Simulation summary

[PBE+U] RbK2MnF7 (space group P4/mbm, No. 127): energy of formation = -2.9 eV/atom
[PET-OMat-S (machine-learned potential)] CSi2 (space group I4/mmm): volume = 17 Å³/atom
[rev-vdW-DF2] ScBN2 (space group P-6m2, No. 187): energy of formation = 0.0 eV/atom
[DFT-PBEsol] YScCo2Ga10 (space group Pmmm, No. 47): density of states within about 0.4 eV of the Fermi level = 0.297 states/eV per atom
[PET-OMat-S (machine-learned potential)] CuZr (space group Pm-3m): bulk modulus = 114 GPa; vs measured: CuZr (amorphous): bulk modulus 121.5 GPa (ultrasonic velocity)
[DFT-HSE06] Li2TiWO6 (space group R3, No. 146): computed smallest direct gap = 4.248 eV
[revPBE] La2TiScO6 (space group P4/mmm, No. 123): density of states within about 0.2 eV of the Fermi level = 0.446 states/eV per atom
[MACE-MPA-0+D3(BJ) (machine-learned potential)] ordered W0.75Mo0.25S2 (space group Imm2, No. 44), (010) biaxial strain, ε = +1.6%: volume = 18 Å³/atom